DFT results

| compound | case | method | remark | result |
|---|---|---|---|---|
| P42/nmc-phase HfO2 whose cation sites are 6.25% Sc and whose O sites are 1.56% vacant, the vacancies compensating the dopant | lattice-matched to the polar phase's (111) plane under -1% biaxial strain, own minimum-energy orientation, cation disorder from a single Hf30Sc2O63 SQS | r2SCAN+rVV10 | the tetragonal cell is distorted, and is tetragonal only on average | Born effective charge Z* of Sc (average) 3.93 e; Born effective charge Z* of Hf (average) 5.19 e; Born effective charge Z* of O (average) -2.60 e |
| the gas-phase silylation RhCl(PF3)2 + Si2H6 → Rh(SiH3)(PF3)2 + SiH3Cl | - | ωB97X-D3(BJ) | - | singlet TS entropy with respect to the isolated reactants (step 1 of 2, 298 K, 1 bar) -181.9 J/(mol K); ZPE(TS) − ΣZPE(separated reactants) for step 1 of 2 on the singlet path 4.4 kJ/mol |
| wet-etch reaction in which aqueous HF2⁻ breaks the Si-Si bond of silicon modeled as a Si(OH)3-SiH2OH cluster | 3 extra explicit H2O, [etchant] = 1 M, associative pathway | ωB97M-V/C-PCM//B3LYP-D4 | this method missed its lab check | Gibbs energy of activation at 25 °C taken as the largest increase from the reactants or any preceding minimum 56.5 kJ/mol; log10(k_Eyring/s⁻¹) per bond at 25 °C with 1 mol/L etchant 2.9 |
| amorphous Al2O3 surface with an OH density of 7.2 nm⁻² | PCl3 adsorbed, simulation cell cross-section 1.11 nm² | r2SCAN+rVV10 | includes a surface proton's move; one patch of a glass that a learned potential made; the slab has a lower form | shortest P–O distance between the molecule and the surface (P in the molecule, O in the surface) 2.01 Å; shortest Cl–H distance between the molecule and the surface (Cl in the molecule, H in the surface) 2.12 Å; shortest P–H distance between the molecule and the surface (P in the molecule, H in the surface) 2.51 Å; maximum relative elongation of the molecule's P–Cl bonds on adsorption 17 %; net Bader charge of the adsorbed molecule -0.10 e |